DFT results

HSE06 gives a pair made of a C substitutional and a lattice vacancy in diamond cubic elemental silicon (charge -1, spin 1/2, about Cs symmetry, nucleus: Si with 4 Si at 2.36 Å, 5.91 Å from the atom with the most spin, mean of 2 alike) (remark: the isotropic part lacks core polarization) a smallest-magnitude principal value of the ²⁹Si hyperfine tensor of -9.47 MHz, a ²⁹Si principal hyperfine coupling constant (intermediate in magnitude) of -9.90 MHz and a ²⁹Si principal hyperfine coupling constant of largest magnitude of -15.5 MHz.